Simulation summary

DFT (LDA) gives TiMoCN in P3m1 (-3.6% biaxial (101̄0) strain at constant perpendicular cell length) an average DOS within approximately ±0.2 eV of the Fermi level of 0.337 states/eV per atom.
DFT-PBE gives Hf₂SC MAX phase an average DOS within approximately ±0.2 eV of the Fermi level of 0.172 states/eV per atom.